Computed values

crystal	system	method	remark	result
pristine Al(111) slab	band of the Al-C stretch of CH3 bonded to Al (one mode per cell) at the reacting site after the step SiMe3* → SiMe2* + Me* (earlier: SiMe3(NMe2) dissociates at its bond to NMe2), simulation cell of 1.1 nm²	r2SCAN+rVV10	the product may have lower forms	mean length of the stretching bonds 1.983 Å; Cartesian force constant between the bond's two atoms (along the bond) 10.2 eV/Å²; share of the named motion in the band 75 %
first intermediate in the aqueous cleavage of the Si-O bond of Si-OH at a bridgehead of the cage Si(OSiH2O)3SiH (a cluster model of SiO2) by H3PO4	3 further explicit waters, etchant at 1 mol/L, associative path; at this point: adduct	B3LYP-D4/C-PCM	-	Si-O distance (bond to the leaving group) 1.670 Å